First-principles data

Calculations on defect complex of W_Zn and H near the interface of amorphous Al2O3 on amorphous InGaZn4O7 (a-Al2O3 side of interface 1, d = 0.0 Å) with r2SCAN (remark: one site in one model; the passivant doesn't stay bonded at the defect; its depth differs with its charge; this method missed its lab check) yield a relaxed O-H bond length, charge +5 of 0.973 angstrom, a harmonic O-H stretch wavenumber, charge state +5 of 3627 cm^-1, an O-H stretch wavenumber with anharmonic correction, charge +5 of 3438 cm^-1, a harmonic O–²H stretching frequency, charge state +5 of 2640 cm^-1 and an anharmonic O-D stretch wavenumber at charge state +5 of 2540 cm^-1.